With DFT (r2SCAN), we obtain for the Ti-Rh-Pt-Ga compound TiRhPtGa (space group I-4m2) a density of states at the Fermi level of 0.21 per eV per atom.
With DFT (r2SCAN), we obtain for the Sr-Pt-Ga-Sn compound SrPt2GaSn (space group P21/m) a density of states at the Fermi level of 0.55 per eV per atom.